Computed values

| crystal | space group | case | theory | remark | result |
|---|---|---|---|---|---|
| amorphous InGaZnO4 cooled from the melt at 270 K/ps | - | Ga atom (bonded to 4 O; 3.63 Å from the defect) at an O vacancy (charge +2; the missing O was bonded to 1 In and 2 Zn; nearest metals Zn at 2.6 Å, Zn at 2.7 Å, In at 3.1 Å, Zn at 3.5 Å and Ga at 3.6 Å) | r²SCAN | not checked against measurements; a learned potential made the glass; includes a lasting rearrangement of the glass; without the cell's charged background, about 0.2 eV higher per unit of positive charge; with the core hole its sign may differ | Ga 1s binding energy shift in the initial-state approximation, relative to the Ga mean in the pristine film -0.11 eV; initial-state Ga 1s core-level shift (CLS) from the same atom's binding energy in the pristine structure -0.21 eV |
| NiAl | Pm-3m, #221 | antimony-on-nickel substitution (SbNi) | r²SCAN | - | Ω_rel (supercell size: 216 sites) 16.4 Å3; nearest defect atom–Al distance 2.69 Å; Bader charge on the Sb point-defect atom -1.48 e |
| CuInP2S6-type monolayer of CuInP2S6 at the transition state of uniform reversal with its dipole like the polar form's | - | the polar form is taken with its dipole pointing up, in an applied vertical field D/ε0, positive upward, atoms held fixed | r2SCAN+rVV10 | not checked against measurements | energy relative to its polar form at 2 V/nm 260.95 meV per 10-atom cell |
| rutile GeO2 | P42/mnm | vacancy of Ge next to a vacancy of O, charge -1, spin 1/2, about Cs symmetry, nucleus: Ge with 6 O at 1.87 to 1.90 Å, 1.9 Å from the atom with the most spin | r2SCAN on HSE06 geometries | the isotropic part lacks core polarization | a_iso(⁷³Ge) 11.6 MHz; anisotropic ⁷³Ge hyperfine coupling constant b (A∥ = a + 2b) 0.29 MHz |
| anatase-type TiO2 containing 1 oxygen vacancy and 2 Ti-site La for every 24 formula units | - | lowest arrangement found, stress-free, space group Pmm2, the ideal anatase cell's axes a ≤ b, single domain at 0 K and fixed strain | LDA | the same calculation in r2SCAN+rVV10 missed its lab check; the anatase cell is partly reconstructed; the cell is polar, so this may be a frozen ferroelectric's response | large-signal ε_r (E ∥ a, ±1 MV/cm) 53.7; P_ind along a at 1 MV/cm 4.66 μC/cm²; energy stored per unit volume at 1 MV/cm in the a direction 2.33 J/cm³ |
| a-Al2O3 (7.2 OH/nm²) | - | reaction C2H3O2* + H2O → AcOH + OH* at a full inhibitor layer of acetic acid (bound by AcOH + OH* → C2H3O2* + H2O; 5.4 per nm²), A = 1.11 nm², P = 10 Pa | transition-state theory on HSE06-D3(BJ)//r2SCAN+rVV10 | r2SCAN+rVV10 missed its lab check on layers' densities and losses; a higher saddle may lie on the way; one patch of a glass that a learned potential made; the loss may only thin the layer; the slab has a lower form; the top comes before the co-reactant splits; with estimated vibrations | log10(net TOF / s⁻¹) at 150 °C, without competing reactions -6.9; log10(net TOF / s⁻¹) at 250 °C, without competing reactions -5.0; log10(net TOF / s⁻¹) at 350 °C, without competing reactions -4.1; log10(net TOF / s⁻¹) at 450 °C, without competing reactions -3.5 |
| COOH* → CO2* + H* on the Si-terminated NbSi2(10-12) surface | - | - | harmonic transition-state theory on r2SCAN+rVV10//rev-vdW-DF2 | the same calculation in rev-vdW-DF2 missed its lab check on barriers | log10(k_f/s⁻¹) at 200 °C 5.7; log10(k_f/s⁻¹) at 300 °C 7.0; log10(k_f/s⁻¹) at 400 °C 7.9 |
| Sb in place of one Si atom 5.1 Å below the Si-terminated PtSi(011) surface | - | axes b < a < c | r2SCAN+rVV10 on rescaled rev-vdW-DF2 geometries | the same calculation in rev-vdW-DF2 missed its lab check on pure metals | E_subst for Sb replacing Si, with μ(Sb) = E(SbH3, gas) − (3/2)E(H2, gas) and μ(Si) = E(solid Si) per atom 0.26 eV |
| elementary step Ti(NH2)Br2* + H* → Ti(NH2)Br* + HBr* on N/Ti-terminated TiN(100) | - | - | rev-vdW-DF2 | the saddle is only one stage's, and another may be higher; freeing the products takes more than this barrier; DFT didn't follow the whole path; a reactant or product has no intact minimum | length of the breaking Ti-Br bond in the transition state 2.45 Å; Br-H bond length in the transition state (forming bond) 1.79 Å; rigid-slab imaginary frequency at the first-order saddle point, given as a positive number 271 1/cm; net Bader charge of the adsorbate at the transition state -0.29 e; ZPVE correction to the forward barrier height -0.07 eV |
| cuprite Cu2O | - | platinum-on-copper substitution (PtCu) | HSE | - | minimum Pt–O interatomic distance in charge state +1 2.01 Å; Pt off-site displacement, q = +1 0.01 Å; minimum Pt–O interatomic distance in charge state 0 2.02 Å; Pt off-site displacement, q = 0 0.01 Å; minimum Pt–O interatomic distance in charge state -1 2.01 Å; Pt off-site displacement, q = -1 0.01 Å |
| gaseous c-C4F8 | - | name: octafluorocyclobutane | r2SCAN-D4//ωB97X-D3(BJ) | not checked against measurements | anion VDE 2.01 eV |
| gaseous RhCl(CO)2 | - | name: dicarbonylchlororhodium | r2SCAN-D4//ωB97X-D3(BJ) | not checked against measurements | IP_vert 9.48 eV; IP_ad 9.44 eV; vertical first electron affinity 1.83 eV; AEA 2.37 eV; anion VDE 2.82 eV |
| fluorinated m-HfO2(-111) with 18.3 F/nm² | - | ligand transfer F* + TiCl4 → Cl* + TiFCl3, which hands Cl to a top Hf atom (originally bonded to 5 F and 3 O), 1.31 nm² supercell | r2SCAN+rVV10 | not checked against measurements; the starting site has a lower form; the surface is metastable, as it has a lower form | adsorption energy of the unreacted molecule (negative = exothermic) -0.70 eV; final-state energy before desorption, relative to the separated reactants -0.39 eV |
| the reaction TiI2* → TiI* + I* on Al-terminated γ-TiAl(110) | - | - | RPBE//rev-vdW-DF2 | this method puts whole depositions too far uphill; may include the slab's own magnetism | reaction energy for separately adsorbed reactants and products 0.57 eV |
| the reaction H2O* + I* → HI* + OH* on RhAl(110) | - | - | non-spin-polarized r2SCAN+rVV10//rev-vdW-DF2 in VASP | the same calculation in rev-vdW-DF2 missed its lab check; these minima needn't be the lowest | intrinsic forward barrier from the minimum immediately before the transition state 1.335 eV; intrinsic reverse barrier from the local minimum adjoining the transition state on the product side 0.018 eV |
| gaseous Ge(SiH3)3⁻ | - | singlet, anion of: tris(silyl)germanium | ωB97X-D3(BJ) | - | Hirshfeld partial charge on germanium -0.30 e; Hirshfeld charge on each silyl ligand -0.23 e |
| W(110) with a terrace Cl density of 0.9 per nm² | - | etch step *WCl3 + *Cl → WCl4(g) (the W is an adatom, and takes Cl from the terrace), 1.13 nm² supercell | r2SCAN+rVV10 | not checked against measurements; a structure isn't fully relaxed; the open-shell product is less sure | product desorption energy from the most stable adsorption geometry found 5.56 eV |
| Ca + Os system (two neutral atoms in free space) | - | lowest-energy electronic solution found, vs. two non-interacting atoms | scalar-relativistic LDA | not checked against measurements; lacks spin-orbit coupling, which matters here | pair potential V(r) at r = 1 Å 131.7 eV; pair potential V(r) at r = 1.1 Å 79.91 eV; pair potential V(r) at r = 1.2 Å 48.00 eV; pair potential V(r) at r = 1.3 Å 27.90 eV; pair potential V(r) at r = 1.4 Å 15.27 eV; pair potential V(r) at r = 1.5 Å 7.517 eV |
| Ta(110) with a terrace Cl density of 0.8 per nm² | - | etch step *TaCl3 + *Cl → TaCl4(g) (the Ta is an adatom, and takes Cl from the terrace), 1.23 nm² supercell | RPBE//r2SCAN+rVV10 | not checked against measurements; a higher saddle may lie on the way; its electronic state is in doubt | energy barrier 0.63 eV; reverse activation energy from the adsorbed products 0.03 eV |
| oxidation of the Si–Ge bond in Si(GeH3)(OH)2-GeH3 (a cluster model of SiGe) by aqueous H2O2 in the presence of H3O⁺ | - | extra explicit H2O: 3, etchant: 1 M and preassociated, oxidation: multistep | PBE0-D3(BJ)/SMD//B3LYP-D4 | this method missed its lab check | G_rel of the reactant complex (RC) at 25 °C, with the infinitely separated reactants set to zero -0.8 kJ mol⁻¹; free energy of TS1 with respect to the isolated reactants at 25 °C (Si–O formation with 2 H transfers) 52.7 kJ mol⁻¹; ΔG(separated reactants → intermediate adduct) at 25 °C 47.4 kJ mol⁻¹; ΔG(isolated reactants → TS2) at 25 °C (Ge-O formation, Si-Ge and O-O cleavage and H transfer in TS2) 64.0 kJ mol⁻¹; ΔG of the product complex vs. separated reactants (25 °C) -453.7 kJ mol⁻¹ |
| unfunctionalized (10-10) face of ZnO in the wurtzite structure | - | surface Zn atom (bonded to 3 O, and to Cl of the adsorbate; level with the adsorbate-free surface's top heavy atom; one of 3 alike) beside the adsorbed product of the step MoO2Cl* → MoO2* + Cl* (earlier: MoO2Cl2 dissociates at its bond to Cl), at a coverage of 0.75/nm² | r2SCAN ΔSCF on r2SCAN+rVV10 geometries | its lab check passed, but had no case like this; its calibration, in a metal, may not carry over; the product may have lower forms | Zn 2p3/2 binding energy (referenced to the vacuum level of the adsorbate-free surface, calibrated to one measured line) 1026.72 eV |
| LiSnS2 | R-3m, #166 | structure optimized with r2SCAN | LAK | the lattice has imaginary phonons at 295 K in one or more functionals | v_F (Fermi-surface average) 4.97 ×10⁵ m/s |
| β-Si3N4 | - | hydrogen–hydrogen complex (H(i)–H(i)), charge -1, spin 1/2, about Cs symmetry, nucleus: H with 1 H at 0.74 Å, part of the defect, 2.84 Å from the atom with the most spin, mean of 2 alike | HSE | this charge is never the stable one | weakest principal component of the ¹H hyperfine interaction -2.15 MHz; ¹H principal hyperfine coupling constant (intermediate in magnitude) -2.63 MHz; largest-magnitude principal value of the ¹H hyperfine tensor 3.85 MHz |
| SiF2 adsorbed on the NiSi (010) facet terminated by nickel and silicon (b axis shortest, c axis longest) | - | - | detailed balance with unit sticking on RPBE//rev-vdW-DF2 | the same calculation in rev-vdW-DF2 missed its lab check on binding energies; some starts fell apart, so it may be short-lived | common logarithm of the desorption rate coefficient k_des in s⁻¹ at 200 °C -0.8; common logarithm of the desorption rate coefficient k_des in s⁻¹ at 300 °C 2.3; common logarithm of the desorption rate coefficient k_des in s⁻¹ at 400 °C 4.4 |